DFT results

crystal, case, functional, force on GeCl at 16.56 fs (positive back toward the surface) [eV/Å], force on GeCl at 34.95 fs (positive back toward the surface) [eV/Å], force on GeCl at 56.76 fs (positive back toward the surface) [eV/Å], force on GeCl at 82.99 fs (positive back toward the surface) [eV/Å], force on GeCl at 114.25 fs (positive back toward the surface) [eV/Å], force on GeCl at 145.51 fs (positive back toward the surface) [eV/Å]
Ge(111) surface with every top-layer atom capped by a single Cl, "recoil ejection of GeCl from the surface, single 5.81 eV recoil event, entire GeCl fragment knocked perpendicularly away from the surface, initially held by 3 Ge–Ge bonds with its Ge atom 2.16 Å lower than the highest atom, lateral cell area 1.25 nm², 0 K", r²SCAN molecular dynamics, 2.49, 3.27, 1.59, 0.72, 0.57, 0.57